DFT results

crystal  system  theory  remark  ⁷¹Ga C_Q [MHz]  EFG asymmetry parameter η
InGaZnO4 in a low-density amorphous state at 4.75 g/cm³  Ga atom (bonded to 4 O; 3.99 Å from the defect) at interstitial H (charge +1; as a hydroxyl; nearest metals Ga at 2.2 Å, Zn at 2.3 Å, Zn at 2.4 Å, In at 3.1 Å and Ga at 3.1 Å)  r2SCAN  such values missed their lab check; a learned potential made the glass; includes a lasting rearrangement of the glass  -14.8  0.71